First-principles data

Compound & Symmetry & System & Method & Remark & Result \\
\hline
amorphous In-Zn-O with In:Zn = 2:1 & - & O atom (bonded to 2 In and 2 Zn; 3.34 Å from the defect) at an O vacancy (charge 0; the missing O was bonded to 3 In and 1 Zn; nearest metals In at 1.7 Å, In at 2.2 Å, Zn at 2.3 Å, In at 2.7 Å and Zn at 3.4 Å) & r²SCAN & not checked against measurements; a learned potential made the glass; it may ionize in a larger cell; with the core hole its sign may differ & initial-state oxygen 1s core-electron binding energy minus its mean value in the film without defects -0.11 eV; O 1s binding energy shift without final-state effects, relative to the same atom in the absence of the defect 0.04 eV \\
TiTaN2 & I41/amd & interstitial Rh, an ordered alloy & optB86b-vdW on r2SCAN geometries & not checked against measurements & dissolution energy of Rh, referenced to bulk Rh 7.86 eV \\